| Formula | System | Functional | Remark | Deformation energy of the adsorbate [eV] |
|---|---|---|---|---|
| EtCOOH adsorbed on TiN(111), with a full layer of NH in the places of the next N | coverage 1.08 per nm², intact | r2SCAN+rVV10 | an idealized termination | 0.04 |